Task: estimate the DFT-PBEsol result for the (100) surface plane of monoclinic ordered In0.4Ga0.6As (C2, no. 5) (9.2 Å thick).
Answer: surface energy γ 0.80 J/m²

Task: estimate the DFT-PBE result for the (010) surface of NbMo5 (Cmmm) (8.9 Å film) (remark: doubtful: it includes the strain energy of another functional's geometry).
Answer: surface energy γ 2.66 J/m²

Task: estimate the DFT-PBE result for the (100) surface plane of rutile-type O2Zr (P4_2/mnm, no. 136) (7.4 Å thick).
Answer: surface energy γ 1.08 J/m²
Experimentally, O2Zr (amorphous) has a mean surface energy of 0.7 J/m² (surface enthalpy, derived from calorimetric data).

Q: What does DFT-PBE give for the (11-20) surface plane of rhombohedral C2PTa (R3m, no. 160) (6.1 Å thick) (remark: doubtful: it includes the strain energy of another functional's geometry)?
A: The surface energy γ is 1.19 J/m².

Q: What does PET-OMAD-S (machine-learned potential) give for the (0001) surface plane of C40 Ge2Ta (9.0 Å thick)?
A: The surface energy γ is 1.73 J/m².

Q: What does PET-OMat-S (machine-learned potential) give for the (11-20) surface plane of trigonal C2SiW (P3m1, no. 156) (7.8 Å thick)?
A: The surface energy γ is 1.85 J/m².

Task: estimate the DFT-r2SCAN result for the (100) surface plane of tetragonal O3W (P4/ncc, no. 130) (10.5 Å thick).
Answer: surface energy γ 0.91 J/m²

Q: What does PET-OMat-S (machine-learned potential) give for the (110) surface plane of zincblende NNb (F-43m, no. 216) (16.8 Å thick)?
A: The surface energy γ is 0.30 J/m².